DFT results

PBEsol on r2SCAN geometries predicts that dissolved W in TiSi2 (space group Cmcm) (rich limits set by the pure elements or spontaneous vacancies, ignoring other compounds) (remark: not checked against measurements) has a Q_int (equilibrium, Ti-rich, from the most stable site) of 5.67 eV and a Q_int (equilibrium, Si-rich, from the most stable site) of 6.84 eV.
RPBE on r2SCAN geometries gives dissolved Os in ZrC (space group Fm-3m) (rich limits set by the pure elements or spontaneous vacancies, ignoring other compounds) (remark: not checked against measurements) a Q_int (equilibrium, Zr-rich, from the most stable site) of 5.69 eV and a Q_int (equilibrium, C-rich, from the most stable site) of 6.57 eV.